Simulation summary

a mean-field microkinetic model on RPBE//rev-vdW-DF2 (worse than guessing on published processes) gives Rh(111) surface under thermal ALD of Rh with [RhCl(CO)2]2 and O2 supplied in turn (doses: 10 Pa for 2 s then 100 Pa for 10 s, with 5 s purges) (remark: this model missed its lab check; the model has no sink for the precursor's carbon, so any that stays limits growth; no growth of Rh, with solid RhO2 favoured; that may be false, as this functional puts deposition too far uphill; a gap in growth may be false, as a full layer can jam in the model) a net Rh growth per cycle at 300 °C of 0.00 atoms/nm².
a mean-field microkinetic model on r²SCAN+rVV10//rev-vdW-DF2 (worse than guessing on published processes) gives thermal ALD of RhSi on Si-terminated MnP-type RhSi(011) (axes b < a < c) from RhH(PF3)4, then SiH2I2 (doses: 10 Pa for 2 s then 100 Pa for 10 s, with 5 s purges) (remark: this model missed its lab check; growth from the precursor alone may be false; no growth of RhSi, with solid SiP favoured; that may be false, as this functional puts deposition too far uphill) a net Rh growth per cycle at 100 °C of 0.00 atoms/nm² and a net Si growth per cycle at 100 °C of 0.00 atoms/nm².